Computed values

| compound | space group | system | theory | remark | result |
|---|---|---|---|---|---|
| Na3AlAsP | C2/m | - | vdW-DF-C09 | - | volume 23 Å³ per atom |
| Ti2Ru3Ni | R-3m | - | HSE | doubtful: it includes the strain energy of another functional's geometry | energy of formation -0.2 eV per atom |
| Hf2ZrVN4 | P4mm | on the lattice of Hf2ZrTiN4 | v2-sregTM | - | density of states within about 0.2 eV of the Fermi level 0.396 states/eV per atom; spin polarisation near the Fermi level 30.50 %; largest spin moment on one atom 1.767 μB |
| Au3TaS3Te | R3m | - | GGA-PBEsol | - | energy of formation -0.3 eV per atom |